First-principles data

interstitial O near the a-Al2O3/a-InGa3Zn2O8 interface, 0.2 Å from interface 1 inside amorphous Al2O3, coordinated by 1 Ga + 1 O in the +1 charge state and by 2 Ga + 1 Zn in the -2 state by HISS (remark: one site in one model; a metastable level in HSE06; its depth differs with its charge; the same calculation in HSE06 missed its lab check) -> thermodynamic charge-state transition energy (0/-1) measured from the valence band top of amorphous InGa3Zn2O8 3.10 eV, thermodynamic charge-state transition energy (-1/-2) measured from the valence band top of amorphous InGa3Zn2O8 2.47 eV
C substituting for O near the a-HfO2/a-InGa3Zn2O8 interface, within non-crystalline InGa3Zn2O8, 1.9 Å from interface no. 1 by HISS (remark: one site in one model; one charge is only metastable; includes a wider rearrangement of the stack; the same calculation in HSE06 missed its lab check) -> thermodynamic charge-state transition energy (+4/+3) measured from the valence band top of amorphous InGa3Zn2O8 4.94 eV, thermodynamic charge-state transition energy (+2/+1) measured from the valence band top of amorphous InGa3Zn2O8 6.24 eV, thermodynamic charge-state transition energy (0/-1) measured from the valence band top of amorphous InGa3Zn2O8 4.91 eV